A Ga atom (bonded to 4 O; 3.44 Å from the defect) at an O vacancy with one H 3.4 Å away (charge +1; as H on metal; the missing O was bonded to 2 Ga and 1 Zn; the metals nearest to the vacant site are Ga at 1.7 Å, Ga at 2.0 Å, Zn at 2.1 Å, Ga at 3.3 Å and Zn at 3.4 Å) in a-Ga-Zn-O (cation ratio Ga:Zn = 2:1) was studied in r2SCAN meta-GGA (remark: such values missed their lab check; a learned potential made the glass), where its ⁷¹Ga quadrupolar coupling constant C_Q equals 15.3 MHz and its electric-field-gradient (EFG) asymmetry η equals 0.47.

Within r2SCAN ΔSCF on HSE06 geometries, an Al atom (bonded to 3 O at 1.71 to 1.78 Å and 1 N at 1.89 Å; bonded to the added N; 0.5 Å into the amorphous Al2O3 from the interface) at an O vacancy with added N (charge +1; 0.1 Å into the amorphous In3GaZn2O8 from the interface) in a stack of amorphous In3GaZn2O8 capped with amorphous Al2O3 (remark: atoms' shifts narrowly missed their lab check; one small model of the interface; the frozen core made Al's shifts 12% off in test molecules) is found to have an Al 2p core-electron binding energy shift (ΔCEBE), zeroed at the interior average of the amorphous Al2O3 film without the defect of 0.28 eV.

Within binary-encounter-Bethe (BEB) theory on G0W0 levels//ωB97X-D3(BJ), gaseous Ru(CO)4 (name: tetracarbonylruthenium) (remark: not checked against measurements) is found to have an electron-impact ionization rate constant (Maxwellian EEDF, Te = 2 eV) of 7.5e-16 m³/s, an electron-impact ionization rate constant (Maxwellian EEDF, Te = 3 eV) of 4.6e-15 m³/s, an electron-impact ionization rate constant (Maxwellian EEDF, Te = 5 eV) of 2.5e-14 m³/s and an electron-impact ionization rate constant (Maxwellian EEDF, Te = 10 eV) of 1.2e-13 m³/s.

Within DD-PBE0 on HSE06 geometries, Y replacing Al complexed with a native N interstitial (Y_{Al}–N_{i}) in AlN (charge 0, spin 1/2, about Cs symmetry, nucleus: Al with 4 N at 1.85 to 1.90 Å, 4.41 Å from the atom with the most spin, mean of 2 alike) is found to have a ²⁷Al CQ of 2.77 MHz and a spin-up minus spin-down electron count in the atom's Voronoi cell of 0.001 electrons.

In replacing Ti (In_{Ti}) in Ti5Si3 (space group P63/mcm, No. 193) (most stable of the symmetry-inequivalent sites, chemical-potential limits from the pure elements or the onset of spontaneous vacancies, other compounds neglected) was studied in r2SCAN meta-GGA (remark: not checked against measurements), where its solution energy of In under Ti-rich conditions, relative to bulk In equals 1.90 eV and its solution energy of In under Si-rich conditions, relative to bulk In equals 0.59 eV.

Within optB88-vdW//rev-vdW-DF2, the reaction BH3* → BH2* + H* on Ir(111) precovered with 21.3 B per nm² (1.03 nm² cell) (remark: the same calculation in rev-vdW-DF2 missed its lab check on clean surfaces' barriers; the surface itself rearranges; the layer rearranges into a higher form than its reference, and a lower one may exist; the search may have missed a lower arrangement of the layer) is found to have an ETS − EIS, with the adsorbed reactant as initial state of 0.32 eV, an ETS − E(separately adsorbed products) of 1.22 eV and an ETS relative to the gas-phase reactant of -1.79 eV.

Cu replacing Si (Cu_{Si}) in zircon-type ZrSiO4 was studied in r2SCAN with HSE06 band edges (remark: less sure for a partly filled d or f shell; the host's gap may be too narrow; this method missed its lab check), where its E(−2/−3) - E_VBM equals 5.02 eV and its E_CBM - E(−2/−3) equals 1.43 eV.

the aqueous cleavage of the Si-O bond of Si(NH2)2(OH)-OSiH3 (a cluster model of silicon oxynitride) by H2F3⁻ (3 further explicit waters, etchant at 1 mol/L, associative path) was studied in ωB97M-V/C-PCM//B3LYP-D4 (remark: this method missed its lab check), where its Gibbs energy change ΔG for forming the prereaction complex from the separated reactants at 25 °C equals 13.9 kJ/mol, its ΔG‡(TS1) vs. separated reactants (Si–F formation, 25 °C) equals 46.1 kJ/mol, its ΔG for forming the first intermediate, an adduct, from the separate reactants at 25 °C equals -31.6 kJ/mol, its relative free energy of the second transition structure (H transfer) at 25 °C, with the sum of the isolated reactants set to zero equals 0.1 kJ/mol, its second-intermediate free energy referenced to the free reactants (adduct, 25 °C) equals -20.2 kJ/mol and its relative Gibbs energy of the third transition state (Si-F bond formation, 25 °C, separated reactants = 0) equals -2.9 kJ/mol.

Within HSE06 ΔSCF on r2SCAN+rVV10 geometries, a surface Al atom (bonded to 3 O, and to O of the adsorbate; 0.1 Å below the adsorbate-free surface's top heavy atom) beside intact adsorbed acetylacetone (enol) on bare, unpassivated amorphous Al2O3 (adsorbed at a surface density of 0.90 × 10¹⁴ per cm²) (remark: one small patch, and a learned potential made the glass; at best metastable, as a reacted form is lower) is found to have a binding energy offset of the aluminum 2p3/2 photoemission peak from the substrate's own peak of -0.43 eV.

hexafluoroacetylacetone (enol) adsorbed on bare monoclinic HfO2(001) (coverage 0.95 per nm², intact) was studied in r2SCAN+rVV10 (remark: the surface is metastable, as it has a lower form; at best metastable, as a reacted form is lower in r2SCAN+rVV10; a bond of the surface opens), where its net QTAIM charge of the adsorbate equals -0.25 e and its vacuum level shift upon adsorption equals -0.26 eV.

O on C's site next to S on C's site in 4H-SiC (space group P63mc) (4H polytype, charge 0, C1 symmetry, local vibrational mode: the only one, an asymmetric Si-O-Si stretch) was studied in r2SCAN meta-GGA (remark: the structure may be metastable in r2SCAN), where its fractional contribution of the defect's oxygen atom to the kinetic energy of the mode equals 0.66, its kinetic energy distribution (KED) fraction for one silicon atom 1.62 Å from the defect's oxygen equals 0.11, its fraction of the mode's kinetic energy on a nearby C atom equals 0.11, its kinetic energy distribution (KED) fraction for one silicon atom 1.68 Å from the defect's oxygen equals 0.07 and its vibration angle of the defect's O atom with respect to the c-axis equals 52 degrees.

the reaction H2O* + O* → 2 OH* on Al-terminated D023-ZrAl3(110) was studied in harmonic transition-state theory on r2SCAN+rVV10//rev-vdW-DF2 (remark: the same calculation in rev-vdW-DF2 missed its lab check on barriers; the barrier may be too low, as DFT didn't follow the whole path), where its log10 of the forward rate constant in s⁻¹ at 200 °C, per site at unit coverages equals 10.3, its log10 of the forward rate constant in s⁻¹ at 300 °C, per site at unit coverages equals 10.6, its log10 of the forward rate constant in s⁻¹ at 400 °C, per site at unit coverages equals 10.8 and its base-10 logarithm of the per-site reverse rate constant in s⁻¹ at 300 °C and unit coverages equals 2.6.

An O atom (bonded to 3 Ga; 3.57 Å from the defect) at interstitial H (charge -1; as a hydroxyl; nearest metals Ga at 2.3 Å, Zn at 2.4 Å, Ga at 2.6 Å, Ga at 3.1 Å and Zn at 3.2 Å) in a-Ga-Zn-O (cation ratio Ga:Zn = 5:1) was studied in HSE06 on r2SCAN geometries (remark: such values missed their lab check; a learned potential made the glass; metals trap two of the electrons), where its nuclear quadrupole coupling constant C_Q of ¹⁷O equals 5.92 MHz.

S migration by the interstitial mechanism in Ta2N (space group P-31m) (at rest S takes a site of N and pushes that atom out, in the fastest direction, within the (001) plane, under 1 bar each of H2S and H2, as if the solution stayed dilute and no compound formed) was studied in PBEsol + harmonic transition-state theory on rescaled r2SCAN geometries and vibrations (remark: not checked against measurements; the lowest interstitial has a host atom off its site, which may take a high barrier to reach; in the undisturbed crystal it would dissolve less, bind to vacancies more strongly and perhaps move faster; one saddle of the network is mostly a move of host atoms, with an assumed prefactor; reaching this path from the most stable site may cost more), where its common logarithm of the permeability coefficient in atoms per metre per second at 100 °C equals -42.8, its common logarithm of the permeability coefficient in atoms per metre per second at 400 °C equals -15.1 and its common logarithm of the permeability coefficient in atoms per metre per second at 800 °C equals -2.1.

wurtzite Al0.75Sc0.25N:O with 6.25% anion-site substitution and 2.08% of cation sites vacant for charge compensation ((0001) epitaxial film, biaxial strain of +1%, alloy modelled by one Al35Sc12N45O3 SQS, spatially uniform P reversal passing through hexagonal BN-like layers) was studied in DFT-LDA, where its spontaneous polarisation along c, taken as half the switched charge equals 106.2 μC/cm².

an extra F atom in amorphous Ru70Ta30 (mean over cells, without zero-point energy) was studied in RPBE on rescaled r2SCAN geometries (remark: not checked against measurements; the glass itself settled at a site, which makes this unsure; a most stable site has a host atom moved to another place, and a lower one may have been missed; an unconverged hop may be higher; for H in metallic glasses such barriers are mostly above the measured ones; a learned potential made the glass), where its energy barrier to diffusion E_diff equals 1.85 eV.